Computed values

When Sr₆Bi₃I₂Br [C2/m] is calculated with HSE06, the enthalpy of formation is -1.46 eV per atom.
When MgThBr₆ [C2/m] is calculated with r2SCAN+D3(BJ) (remark: doubtful), the effective mass of electrons is 1.92 m0.
When alpha-cristobalite SiO2 [P41212] (+1% uniaxial strain along [001]) is calculated with PBEsol, the strain energy is 0.193 meV/atom and the σ (uniaxial, tension positive) is 0.426 GPa.
When K₂Na₂SnO₄ [C2/m] is calculated with r²SCAN, the a-axis length is 12.38 Å, the unit cell dimension b is 3.405 Å, the c-axis length is 8.579 Å, the density ρ is 3.564 g/cc, the average distance from each atom to its closest neighbor is 2.249 Å and the ∠(a, c) of the conventional cell is 127.7 °.